AuAgSn$_3$ (C2, #5), +3% [100] uniaxial strain by PBE -> N(E) within ~0.2 eV of E$_F$ 0.393 states/eV per atom
rock-salt scandium monosulphide (Fm$\bar{3}$m, #225), under biaxial strain of +1.5% in the (110) plane, other dimensions fixed by PBEsol -> N(E) within ~0.2 eV of E$_F$ 0.529 states/eV per atom, average v$_F$ 7.229 10⁵ m/s, strain energy 5.549 meV atom⁻¹, mean biaxial stress (tension positive) 3.549 GPa